Compound	Case	Theory	Remark	E<sub>vac</sub>(with adsorbate) − E<sub>vac</sub>(without adsorbate) [eV]
bare monoclinic HfO2(001)	intact adsorbed SF6, coverage 0.95 per nm²	r²SCAN on r²SCAN+rVV10 geometries	the surface is metastable, as it has a lower form	-0.59
hydroxyl-covered (0001) face of alpha-Al<sub>2</sub>O<sub>3</sub> bearing 15.3 bridged OH groups per square nanometre	adsorbed product of the step O-AlMe2* + H2O2 → O-AlMe(OMe)* + H2O (earlier: AlMe3 monomer binds at O-H and loses Me as CH4), at a coverage of 0.73/nm²	r²SCAN on r²SCAN+rVV10 geometries	the product may have lower forms	0.50